First-principles data

CH3Br in Cmc21; DFT-LDA; volume: 11 Å³/atom
C6H8B2O4 in #2, ε_biax = +2.4% in the (010) plane; HSE06+D3; calculated smallest direct gap: 4.487 eV; energy relative to the unstrained cell: 0.632 meV/atom; mean in-plane stress, positive in tension: 0.703 GPa
GaAl2P3 in #156; GGA-PBEsol (remark: without LO-TO splitting); highest zone-center phonon frequency: 441 cm-1
Ge2S3H2 in #148, ε_biax = -1.5% in the (0001) plane; HSE06+D3; volume: 21 Å³/atom
ordered Mg0.5Zn0.5CN2 in #166; GGA-PBEsol; mean electron effective mass: 0.85 m_e
C4H8N2Se4 in C2/m; r2SCAN meta-GGA (remark: doubtful: it includes the strain energy of another functional's geometry); formation energy: 0.1 eV/atom
BaIn6Sn2 in #123; HSE03+SOC; volume: 30 Å³/atom
CrRuGa in #156; MACE-MPA-0 (machine-learned potential); bulk modulus: 169 GPa
La3Au2Ga2 in C2/m; HSE06 hybrid DFT; volume: 27 Å³/atom
Ba2BiI in #166; SCAN+rVV10; volume: 46 Å³/atom
chalcopyrite copper aluminum ditelluride, uniaxial ε_[001] = -2.25%, ε⊥ = 0; GLLB-SC; mean electron effective mass: 0.21 m_e
NaRuFeP2 in #119; GGA-PBEsol; formation energy: -0.6 eV/atom
RuZrVN2 in #160; r2SCAN meta-GGA; calculated band gap: 0.0 eV
vacancy-ordered double perovskite Rb2PtCl6 in Fm-3m, +1% biaxial strain in the (001) plane; CHGNet 0.3.0 (machine-learned potential); energy relative to the unstrained cell: 0.332 meV/atom; mean in-plane stress, positive in tension: 0.171 GPa
GdRhGa in Cmcm; PET-OMat-S (machine-learned potential) (remark: without LO-TO splitting); highest zone-center phonon frequency: 195 cm-1
C8H26Al2N4 in #2, pressurized to 4.5 GPa; r2SCAN+D4 (remark: doubtful); hole mass (harmonic mean over directions): 3.313 m_e
Rb2NaLaF6 in #87; r2SCAN meta-GGA (remark: doubtful); hole mass (harmonic mean over directions): 7.961 m_e
ZrTa3 in #225, lattice fixed to that of TiTa3; r2SCAN meta-GGA; elastic constant C44: 60.30 GPa; Poisson's ratio (Hill average): 0.386; longitudinal speed of sound in a polycrystal: 4.349 km/s; transverse speed of sound in a polycrystal: 1.872 km/s; elastic Debye temperature: 241.3 K
MgBeMn4Se6 in #156; r2SCAN meta-GGA; density: 4.105 g/cm³; mean distance to the nearest neighbour: 2.478 Å; lattice constant a: 4.085 Å; lattice constant c: 20.34 Å; mean distance from the Mn site to its 4 nearest neighbours: 2.542 Å
NdAuAl in #189; r2SCAN meta-GGA; net magnetic moment: 1.1 μB/atom
MgMnSi in P4/nmm; MVS; net magnetic moment: 0.9 μB/atom
B11 TiAu in P4/nmm, -1% biaxial strain in the (001) plane; r2SCAN meta-GGA; calculated band gap: 0.0 eV
tetragonal ZnV2O4, ε_biax = +2% in the (001) plane; GGA-PBEsol; strain normal to the (001) plane: -2.450 %
NbPt3S8 in #164, ε_biax = +3.6% in the (0001) plane; v2-sregTM; calculated band gap: 0.0 eV